Calculated properties

Within r2SCAN + spin-orbit coupling, InGeNbO6 in P42nm, No. 102 is found to have a magnitude of the valence-band spin splitting of 0.00 meV and a conduction-band spin splitting of 0.00 meV.

Within r2SCAN + spin-orbit coupling, Cs3LuAs2 in Ibam, No. 72 is found to have a magnitude of the valence-band spin splitting of 0.00 meV, an α (VB spin splitting) of 0.00 eV Å, a conduction-band spin splitting of 0.00 meV and a spin-splitting coefficient α for conduction electrons of 0.00 eV Å.

Within r2SCAN + spin-orbit coupling, ZrSnSe2S2 in Pmn21, No. 31 is found to have a magnitude of the valence-band spin splitting of 7 meV, an α (VB spin splitting) of 0.10 eV Å and a conduction-band spin splitting of 20 meV.

Within r2SCAN + spin-orbit coupling, Nb3PoBr7 in P3m1 is found to have a magnitude of the valence-band spin splitting of 49 meV, an α (VB spin splitting) of 0.22 eV Å, a conduction-band spin splitting of 6 meV and a spin-splitting coefficient α for conduction electrons of 0.09 eV Å.